First-principles data

WMoNi6 [P-6m2] was studied in DFT-PBE, where its mass per unit volume equals 10.96 g/cm³, its mean nearest-neighbor separation equals 2.535 angstrom, its cell length a equals 5.087 angstrom, its length of lattice vector c equals 4.272 angstrom and its mean Ni–neighbor distance (12 nearest neighbors) equals 2.568 angstrom.
Within PET-OMat-S (machine-learned potential), PbSnCs$_{2}$Cl$_{6}$ [P4/mmm] (m/n superlattice, m = 1, n = 1) is found to have a K$_{0}$ of 22 GPa.
Mg$_{2}$PbHgSe$_{4}$ [P3m1] (m/n superlattice, m = 2, n = 2) was studied in RPBE, where its conduction-band effective mass equals 0.15 m₀.
An atomically thin sheet of MoSSe (two monolayers stacked with a 180° twist, sulfur over hollow sites) was studied in PBE+D3(BJ) (remark: doubtful), where its electron affinity χ equals 3.6 eV.